{"formula": "O₄SnW", "sg": "No. 52", "xc": "DFT-r2SCAN", "maximum directional lattice thermal conductivity at room temperature from the Boltzmann transport equation with r2SCAN [W m⁻¹ K⁻¹]": 1.90}
{"formula": "Cu₅Te₄", "sg": "No. 25", "xc": "DFT-r2SCAN", "G-modulus [GPa]": 19, "E [GPa]": 49}
{"formula": "Au₂BaO₂", "sg": "No. 141", "xc": "DFT-r2SCAN", "K0 [GPa]": 70}
{"formula": "N₁₃Sc₁₂Zn", "sg": "No. 87", "case": "element: Sc", "xc": "r2SCAN, with a core hole", "site-averaged scandium 2p3/2 XPS binding energy calculated with a core hole [eV]": 397.86, "ΔEB of Sc 2p3/2 (max − min over sites) [eV]": 0.12}
{"formula": "LaTiO2N", "sg": "Ima2", "xc": "DFT-r2SCAN", "remark": "without LO-TO splitting", "ω_max(Γ) [cm-1]": 842}
{"formula": "KN₆Zr₅", "sg": "No. 166", "xc": "DFT-r2SCAN", "formation energy [eV/atom]": -1.72}
{"formula": "Ag₃Mn", "sg": "No. 139", "xc": "DFT-r2SCAN", "largest site-resolved magnetic moment [μB]": 4.36, "magnetisation μ0M [T]": 0.00, "magnitude of the spin polarization at the Fermi level [%]": 0.00, "energy of the lowest non-ferromagnetic order relative to the ferromagnetic state [meV per magnetic atom]": -45}
{"formula": "M'-O₄TaY", "sg": "No. 13", "case": "(010) face", "xc": "DFT-r2SCAN", "surface energy [J/m2]": 0.81}
{"formula": "AgCuIn₂S₄", "sg": "No. 160", "xc": "TASK", "calculated TASK band gap indirectness (E_dir − Eg) [eV]": 0.33}
{"formula": "CaO₈Re₂", "sg": "No. 147", "xc": "r2SCAN0", "magnetization M [μ_B/atom]": 0.00}
{"formula": "CuBe", "sg": "R-3m", "case": "spin-orbit: if heavy", "xc": "anisotropic Eliashberg theory in r2SCAN", "superconducting transition temperature from anisotropic Eliashberg theory in r2SCAN, including any correction for spin-orbit coupling [K]": 0.5}
{"formula": "Se₃Si₂", "sg": "No. 162", "xc": "DFT-r2SCAN", "magnetization M [μ_B/atom]": 0.00}